{"compound": "GeCrTe3", "space_group": "R-3", "method": "PET-OMat-S+D3(BJ) (machine-learned potential)", "formation energy from the elements [eV/atom]": -0.18}